At the HSE06 hybrid DFT level, AlPdNi₄As [P4/mmm] shows a theoretical band gap of 0.0 eV.
According to r2SCAN meta-GGA, Cu₄Y₃As₄O₂ [I4/mmm] (remark: metallic, and in good metals electrons carry most of the heat) has a bulk over shear modulus of 2.42, a longitudinal sound speed of 4.73 km/s, a transverse sound speed of 2.44 km/s, a mean sound speed of 2.73 km/s, a Debye temperature of 319 K and a minimum lattice thermal conductivity of 0.82 W/(m K).